compound & space group & case & method & remark & result & measured \\
\hline
Mn2ScSbO6 & P1, no. 1 & start: r²SCAN & spin-polarised G0W0@r2SCAN & - & G0W0 quasiparticle energy of the lowest unoccupied d level measured from EC (r2SCAN start) 1.17 eV & - \\
Ni16Si31B & I-43m, no. 217 & - & r2SCAN & - & formation enthalpy -0.32 eV atom⁻¹ & - \\
Ti2W7N10 & I4/mmm & - & r2SCAN & - & formation enthalpy -0.80 eV atom⁻¹ & - \\
Dy3ScS6 & Ia-3 & carriers: electrons, level: amset, length: 16, thickness: 5, oxide: 1, gates: 2, supply: 0.7, off: -8 & DEVSIM, from AMSET on r2SCAN's bands & - & Ion (n-type FET) 612 μA/μm & - \\
TaPd2 & Cmcm, no. 63 & (1 1 0) slab & r2SCAN & - & workfunction 3.88 eV & - \\
Zr2Ir & I4/mcm, no. 140 & (1 1 2) slab & r2SCAN & - & specific surface energy 2.02 J/m2 & - \\
ordered PbZr0.5Ti0.5O3 & P4mm, no. 99 & - & r2SCAN & - & bulk modulus B 108 GPa & PbZr0.5Ti0.5O3 (alloy): bulk modulus 76 GPa (ceramic, sample possibly porous) \\
BaPbO2 & P21/c, no. 14 & - & HSE06 & - & calculated Eg^dir 3.57 eV & - \\
CuMgTeSe3O10 & P-1, no. 2 & - & r2SCAN+U+rVV10 & - & maximum local moment m_max 0.74 μ_B; saturation magnetisation μ_0M_s 0.00 T; energy by which FM order is favored over the best competing order -12 meV per magnetic atom & - \\
Bi2CdO6 & P-31m, no. 162 & - & r2SCAN & - & formation enthalpy -0.96 eV atom⁻¹ & - \\
Li5Ba6Cu5CdGe4Si2S24 & P1, no. 1 & - & r2SCAN & - & bulk modulus B 47 GPa & - \\
Ti2GaAl & P4/mmm & - & r2SCAN, from the Fermi surface & - & average plasma frequency 4.87 eV & - \\
TiS2 & Pnma, no. 62 & - & r2SCAN+rVV10 & - & calculated Eg^dir 0.55 eV & - \\
Ti2TaO2N & P3121, no. 152 & - & r2SCAN & - & bulk modulus B 251 GPa & - \\
Y4HfN5 & P-3m1, no. 164 & - & r2SCAN & - & shear modulus 135 GPa; Young's modulus 327 GPa & - \\
TbRu2P & Pnma, no. 62 & - & r2SCAN & - & crystallographic density Dx 10.16 g cm⁻³; energy above the convex hull of competing phases 191 meV per atom; D(EF) 0.85 per eV per atom & - \\
Pt33Te31 & R3m & (0001) surface, slab: large & BEEF-vdW, on RPBE's structures & relaxed again to a c axis 7% longer than its try's & OH adsorption energy (BEEF-vdW) 0.44 eV; OOH adsorption energy (BEEF-vdW) 3.42 eV; OH adsorption energy minus OOH adsorption energy using the BEEF-vdW functional -2.98 eV & - \\
LaSbTe & P4/nmm, no. 129 & - & LDA & - & shear modulus 33 GPa; Young's modulus 85 GPa & - \\
Mn7Al17O32 & P-43m, no. 215 & - & r2SCAN & - & shear modulus 81 GPa; Young's modulus 214 GPa & - \\
B2 MgAu & Pm-3m, no. 221 & (1 1 0) slab & r2SCAN & - & workfunction 4.09 eV & - \\
Er3Zn4Si4 & P-6m2, no. 187 & - & r2SCAN & - & atomic volume 18.7 A^3/atom & - \\
K2ZnP2O7 & P42/mnm, no. 136 & - & r2SCAN & - & bulk modulus B 52 GPa & - \\
Ta5Nb2Te & P21/c, no. 14 & (1 0 0) slab & RPBE & on (100), next to Nb & RPBE transition-state energy for H2 dissociation 0.69 eV; E_ads(dissociated H2, adjacent fragments, RPBE) -0.77 eV & - \\
NiAg6Au17 & P-62m, no. 189 & - & r2SCAN & - & bulk modulus B 137 GPa & - \\